DFT results

ordered Sn0.6Ge0.4 in C2 | hybrid DFT (HSE06) | density of states within about 0.4 eV of the Fermi energy: 0.051 states/eV per atom